DFT results

Calculations on an O atom (bonded to 3 Ga at 1.81 to 2.05 Å) in Ga₂O₃ in the amorphous phase (defect-free, quenched sample 3) with HSE06 on r2SCAN geometries (remark: such values missed their lab check; a learned potential made the glass) yield a ¹⁷O quadrupolar coupling constant C_Q of 5.11 MHz. Calculations on an O atom (bonded to 4 In at 2.11 to 2.26 Å) in amorphous In2O3 (defect-free, quenched sample 1) with LAK on r2SCAN geometries (remark: such values missed their lab check; a learned potential made the glass) yield a ¹⁷O quadrupolar coupling constant C_Q of 1.50 MHz. Calculations on an O atom (bonded to 1 In and 2 Ga; 2.51 Å from the defect) (the lower in coupling of 2 such) at interstitial H (charge -1; as H on metal; nearest metals Ga at 1.6 Å, In at 1.9 Å, Ga at 2.7 Å, In at 2.9 Å and Ga at 3.0 Å) in amorphous In-Ga oxide (In:Ga = 1:1) with HSE06 on r2SCAN geometries (remark: such values missed their lab check; a learned potential made the glass; usually not the lowest form at this charge) yield a ¹⁷O quadrupolar coupling constant C_Q of 5.09 MHz. Calculations on an O atom (bonded to 2 In and 1 Ga at 1.85 to 2.14 Å) in amorphous InGaZnO4 of low density (4.75 g/cm³) (defect-free, quenched sample 1) with HSE06 on r2SCAN geometries (remark: such values missed their lab check; a learned potential made the glass) yield a ¹⁷O quadrupolar coupling constant C_Q of -4.70 MHz.